DFT results

## Cl$_7$Co$_2$K$_2$ (P2$_1$)
r2SCAN+U+rVV10 results
formation enthalpy: -1.30 eV atom⁻¹

## ordered YNiGe$_{0.5}$Si$_{0.5}$ (P$\bar{6}$m2)
r²SCAN results
formation enthalpy: -0.80 eV atom⁻¹

## CaAg2Zn4 (I4/mmm)
r²SCAN results
formation enthalpy: -0.19 eV atom⁻¹

## CoV$_5$ (Cmmm)
r²SCAN results
formation enthalpy: -0.08 eV atom⁻¹

## NiRh (C2/m)
r²SCAN results
formation enthalpy: 0.03 eV atom⁻¹

## Y8RuCu2 (C2/m)
r²SCAN results
formation enthalpy: -0.16 eV atom⁻¹

## PaReAl2 (P21/m)
r²SCAN results
formation enthalpy: -0.35 eV atom⁻¹

## Mg$_2$ScZr$_4$ (Cmmm)
r²SCAN results
formation enthalpy: 0.07 eV atom⁻¹

## BiHfTi$_2$ (P4/mmm)
r²SCAN results
formation enthalpy: -0.12 eV atom⁻¹

## Ag$_2$Cl$_6$CsLa (C2/c)
r2SCAN+rVV10 results
formation enthalpy: -1.77 eV atom⁻¹

## Mn$_2$Si$_2$Sm (I4/mmm)
r²SCAN results
formation enthalpy: -0.64 eV atom⁻¹

## Al$_{12}$PdSc$_3$ (P4/mmm)
r²SCAN results
formation enthalpy: -0.44 eV atom⁻¹

## Au$_2$NSr$_8$ (C2/m)
r2SCAN+rVV10 results
formation enthalpy: -0.43 eV atom⁻¹

## C$_{20}$H$_{20}$N$_2$NiO$_{10}$ (P$\bar{1}$)
r2SCAN+rVV10 results
formation enthalpy: -0.49 eV atom⁻¹

## Sr3AuN (Pm-3m)
r2SCAN+rVV10 results
formation enthalpy: -0.65 eV atom⁻¹

## AgCl$_9$K$_3$Mn$_2$ (P$\bar{3}$m1)
r2SCAN+U+rVV10 results
formation enthalpy: -1.68 eV atom⁻¹

## AgGa$_2$Sc$_3$ (P$\bar{3}$m1)
r²SCAN results
formation enthalpy: -0.54 eV atom⁻¹

## Mg2Ni21B6 (Fm-3m)
r²SCAN results
formation enthalpy: -0.27 eV atom⁻¹

## FeTb2C4 (Ibam)
r²SCAN results
formation enthalpy: -0.35 eV atom⁻¹

## La3Ag4In2 (C2/m)
r²SCAN results
formation enthalpy: -0.43 eV atom⁻¹

## BPd$_8$Sn$_2$ (Immm)
r²SCAN results
formation enthalpy: -0.36 eV atom⁻¹

## HfPd$_2$Si (Cmcm)
r²SCAN results
formation enthalpy: -0.83 eV atom⁻¹

## GaPt$_2$Sc (P6$_3$/mmc)
r²SCAN results
formation enthalpy: -1.11 eV atom⁻¹

## Ga$_3$In$_2$Sn (C2/c)
r²SCAN results
formation enthalpy: 0.12 eV atom⁻¹